Calculated properties

| Formula | Space group | System | Theory | Remark | Result |
|---|---|---|---|---|---|
| cubic ZnS | F4̄3m, no. 216 | Shockley partial of 90° character, Burgers vector 1/6⟨112⟩, line along ⟨110⟩, glide plane (111), lowest core structure found, dipole array with cores 18 Å apart | r²SCAN | not checked against measurements; a split core, whose energy depends on the cell | Ec at r0 = b, S/Zn core average 0.329 eV/Å; average line energy of the S- and Zn-terminated dislocation cores, sum of core, elastic strain and fault terms 0.587 eV/Å |
| the reaction CH3CH2C(C)O* + O* → CH3CHC(C)O* + OH* on Mo(321) | - | - | optB88-vdW//rev-vdW-DF2 | not checked against measurements | ΔEr (each adsorbed species calculated separately) 0.58 eV |
| diamond cubic Si | - | Sb–C complex (Sb_Si–C_Si), charge 0, spin 1/2, about C3v symmetry, nucleus: Si with 1 C at 1.94 Å and 3 Si at 2.36 to 2.41 Å, 1.94 Å from the atom with the most spin, mean of 3 alike | HSE06 | - | Voronoi atomic spin population ρ 0.013 electrons; net s-electron spin within the atom's projector augmented-wave sphere -0.001 electrons; integrated p spin density inside the atomic PAW sphere -0.002 electrons; d-projected spin magnetization within the atom's PAW sphere 0.004 electrons |
| CH₃CH(CH₂)CH₃-covered Al/Co-terminated CoAl(110) | - | 0.91 nm² cell | rev-vdW-DF2 | - | Φ(θ = 4.4 nm⁻²) 3.54 eV; q_Bader per adsorbate (average, 4.4 nm⁻²) -0.67 e; Φ(θ = 5.5 nm⁻²) 3.66 eV; q_Bader per adsorbate (average, 5.5 nm⁻²) -0.50 e |
| monoclinic HfO₂ | - | interstitial B atom (Bᵢ), charge +2, spin 1/2, about C1 symmetry, nucleus: O with 1 B at 1.48 Å and 3 Hf at 2.20 to 2.26 Å, 1.48 Å from the atom with the most spin | r²SCAN on HSE06 geometries | this charge is never the stable one; in a test radical the isotropic part was over 25% off the all-electron value | isotropic hyperfine parameter a for ¹⁷O -20.4 MHz; b(¹⁷O) in A∥ = a + 2b -6.06 MHz |
| the gas-phase reaction cyclo[CH2CH2CH2CH2CH2CH2CHCH] → cyclo[CH2CH2CH2CH2CHCHCHCH] + H2 | - | - | transition-state theory on PBE0-D3(BJ) with Lindemann falloff | the same calculation in ωB97M-V missed its lab check on main-group rates | log10 of the rate coefficient in s⁻¹ at 300 °C with N₂ as bath gas at 100 Pa -10.7 |
| gaseous Ru(CO)(PF3) | - | name: carbonyl(trifluorophosphine)ruthenium | B2GP-PLYP-D3(BJ)//ωB97X-D3(BJ) | not checked against measurements; a ground state's spin is unsure | IP_vert 7.90 eV; adiabatic ionisation energy 7.65 eV; adiabatic electron affinity 1.65 eV |
| elementary step COOH* → CO₂* + H* at the Al/Ni-terminated (110) surface of NiAl | - | - | rev-vdW-DF2 | not checked against measurements | ΔEr (each adsorbed species calculated separately) -0.38 eV |
| amorphous gallium-zinc oxide (1:1 Ga:Zn) | - | O atom (neighbours Ga at 1.86 Å (which has 4 O), Ga at 1.88 Å (3 O), Zn at 1.96 Å (4 O); 3.07 Å from the defect) at an O vacancy (charge +1; the missing O was bonded to 2 Ga and 1 Zn; nearest metals Ga at 1.8 Å, Zn at 2.5 Å, Ga at 2.7 Å, Zn at 3.6 Å and Ga at 3.7 Å) | LAK on r²SCAN geometries | a learned potential made the glass; this form is never the stable one in HSE06 | s-channel spin population in the atom's projector augmented-wave sphere 0.008 electrons; p component of the local spin magnetization in the PAW sphere 0.059 electrons |
| interstitial H atom near the interface of a HfO₂ layer on Si(001) | - | 2.2 Å into the amorphous HfO2 from interface 1, the upper (001) face of Si against HfO2, bonded to 1 O at charge +1, bonded to 1 Hf + 1 Si at charge -1 | HISS | one site in one model; one charge is only metastable; its depth differs with its charge; the same calculation in HSE06 missed its lab check | +1/-1 trap level above the silicon valence band edge 1.59 eV |
| hydrogen interstitial defect in amorphous In-Ga-Zn oxide of metal composition In:Ga:Zn = 10:1:1 | - | 177-atom sample no. 1 | r²SCAN + transition-state theory | a learned potential made the glass; the activation energy is too high, to judge by measurements | common logarithm of the defect's diffusion coefficient in cm² s⁻¹, charge state +1, 100 °C -22.3; common logarithm of the defect's diffusion coefficient in cm² s⁻¹, charge state +1, 200 °C -17.7; common logarithm of the defect's diffusion coefficient in cm² s⁻¹, charge state +1, 300 °C -14.7; common logarithm of the defect's diffusion coefficient in cm² s⁻¹, charge state +1, 400 °C -12.6 |
| gas-phase DEA reaction CrOF₃ + e⁻ → CrF₃⁻ + O | - | - | ωB97M-V//ωB97X-D3(BJ) | not checked against measurements; unsure, as CCSD(T) disagrees | 0 K thermochemical limit for the reaction 0.97 eV |